SrAuAl2Ge (strontium gold aluminum germanide) in I4mm
functional: BEEF-vdW
formation energy: -0.51 eV/atom

ScInAl2O6 in Cm, on the lattice of InGaAl2O6
functional: PBEsol
remark: without LO-TO splitting
highest zone-center phonon frequency: 772 cm-1